First-principles data

Formula  Symmetry  System  Functional  Average S–Si bond length over 3 bonds to the defect S [Å]  net μ_spin [μ_B]
4H-SiC  P63mc  S on C's site next to vanadium (V, which isn't a vacancy) on Si's site, 4H polytype, charge +3, C3v symmetry  r2SCAN  2.194  0